Calculated properties

formula	symmetry	system	theory	remark	A_iso(¹³⁹La) [MHz]	¹³⁹La dipolar hyperfine term A_dip (A∥ = A_iso + 2A_dip) [MHz]
hexagonal La2O3	P-3m1	Ni on La's site, charge +1, spin 2, about Cs symmetry, nucleus: La with 7 O at 2.32 to 2.68 Å, 5.97 Å from the atom with the most spin	PBEsol on HSE06 geometries	hardly checked against measurements for such a metal; a lower, rearranged state exists; the isotropic part lacks core polarization	-2.77	4.64